Simulation summary

With PET-OMat-S (machine-learned potential), we obtain for Ni₃Rh (Pmmn, no. 59) a volume per atom of 11.8 Å^3/atom.

Calculations on TiV5Cr2 (I4/mmm) with r2SCAN meta-GGA yield a volume per atom of 13.1 Å^3/atom.